DFT results

| Crystal | Space group | Functional | Volume [Å3/atom] |
|---|---|---|---|
| AuCr₂FeO₄ | C2/m | PBE | 11.7 |